With GLLB-SC, we obtain for a two-dimensional crystal of PbFBr (at the lattice parameters of PbFI) a hole effective mass (harmonic mean over directions) of 1.108 m0.

Calculations on Sr<sub>3</sub>ZnO<sub>4</sub> (Amm2) with PBEsol (remark: without LO-TO splitting) yield a highest-frequency Γ mode without LO–TO splitting of 497 1/cm.

With HSE06, we obtain for ordered CsAl<sub>0.5</sub>Ga<sub>0.5</sub>S<sub>2</sub> (C2) a calculated smallest valence-to-conduction band gap at the same k-point of 4.318 eV.

Calculations on ordered Mg<sub>2</sub>Sn<sub>0.5</sub>Si<sub>0.5</sub>O<sub>4</sub> (P3m1) with r2SCAN yield a median of the energy distribution of optical transitions of 11.24 eV.

With r²SCAN+rVV10, we obtain for Ba<sub>3</sub>AsClBr<sub>2</sub> (P4/mmm) a hole effective mass (harmonic mean over directions) of 0.372 m0.

Calculations on K<sub>2</sub>AuCuSe<sub>2</sub> (C2/m) with r2SCAN yield a volume of 31.2 Å³/atom.

Calculations on LaNiSn<sub>2</sub> (Cmcm) with r2SCAN yield a maximum distance from Ni to its first-shell neighbors of 2.584 Å.

With PET-OMAD-S (machine-learned potential), we obtain for MgIn2GeN4 (Pmm2) a volume of 13.3 Å³/atom.

Calculations on pyrite-type GeN<sub>2</sub> (Pa-3) with TASK yield a median of the energy distribution of optical transitions of 9.636 eV.

With PET-MAD-S 1.6 (machine-learned potential), we obtain for LaInTeSe (Pm) (remark: without LO-TO splitting) a highest-frequency Γ mode without LO–TO splitting of 177 1/cm.

With HSE06, we obtain for SrTaO<sub>3</sub> (I4/mcm) a calculated bandgap energy of 0.00 eV.

Calculations on Ti<sub>2</sub>V<sub>4</sub>Pd<sub>3</sub> (Fmm2) (applied [010]–[001] shear of +3%) with vdW-DF2 yield a DOS within ~0.2 eV of E<sub>F</sub> of 1.554 states/eV per atom, a strain-induced change in total energy of 3.034 meV atom⁻¹ and a tangential stress of 2.007 GPa.

With rSCAN, we obtain for Pd<sub>7</sub>Ge (Fm-3m) (biaxial ε<sub>∥</sub> = -1.2%, (001) plane) a DOS within ~0.2 eV of E<sub>F</sub> of 1.219 states/eV per atom.

With PBEsol+D3, we obtain for Mg<sub>4</sub>BC (P-3m1) (P-3m1-ordered, unlike-pair fraction 100%) (remark: doubtful: it includes the strain energy of another functional's geometry) an energy relative to the ordered P3m1 structure of 0.050 meV atom⁻¹.

With PBEsol, we obtain for wurtzite-stannite Cu<sub>2</sub>ZnSiS<sub>4</sub> (+1.5% strain applied along the [001] axis) a calculated bandgap energy of 1.34 eV. Experiment gives unstrained Cu2ZnSiS4 (wurtz-stannite, Pmn21) a band gap of 3.1 eV (indirect, E parallel to c, extrapolated to 0 K).

Calculations on ordered In<sub>0.625</sub>Ga<sub>0.125</sub>Al<sub>0.25</sub>Sb (Cm) with PBEsol yield a minimum first-shell distance around Ga of 2.897 Å and a maximum distance from Ga to its first-shell neighbors of 3.301 Å.